First-principles data

Within PBEsol ΔSCF on r²SCAN geometries, Sn on Hf's site next to Ta on Hf's site in monoclinic HfO2 (P21/c) (charge +1, atom: Sn with 7 O at 2.02 to 2.51 Å, part of the defect) (remark: such values missed their lab check, which had only other elements) is found to have a core-level Sn 3d binding-energy shift (relative to Sn on Hf's site at charge 0) of 0.19 eV.